Simulation summary

Compound & Symmetry & Case & Functional & Remark & Result \\
\hline
cubic Zn$_{4}$SeS$_{3}$ & P$\bar{4}$3m & Al in an interstitial position, an ordered alloy, in the growth that favours it most, with chemical potentials relative to the elements of -0.28 eV for Al & r2SCAN with HSE06 band edges & a lower state may be missing; not checked against measurements & defect formation energy at the valence band maximum (q = +2) -0.14 eV; defect formation energy at the valence band maximum (q = -1) 7.21 eV; defect formation energy at the valence band maximum (q = -2) 10.75 eV \\
orthorhombic ZnMgO$_{2}$ & Pmc2$_{1}$ & Si incorporated on the O sublattice, an ordered alloy, on the 2a site with 2 Mg + 2 Zn neighbours at a mean 1.98 Å, in the growth that favours it most, with chemical potentials relative to the elements of -3.1 eV for Si and -3.28 eV for O & r2SCAN with HSE06 band edges & the host itself is unstable; the chemical potentials are unsure; an unsure finite-size correction; not checked against measurements & defect formation energy at the valence band maximum (q = +5) -5.63 eV; defect formation energy at the valence band maximum (q = +4) -4.65 eV; defect formation energy at the valence band maximum (q = +3) -2.13 eV; formation energy with the Fermi level at midgap 3.08 eV \\